DFT results

- BeZnCd4Te6 (Cm): DFT-HSE06 mean Be–neighbor distance (4 nearest neighbors) 2.465 Å, mean Zn–neighbor distance (4 nearest neighbors) 2.655 Å
- Be2CdSe3 (Cc): DFT-HSE06 mean Be–neighbor distance (4 nearest neighbors) 2.259 Å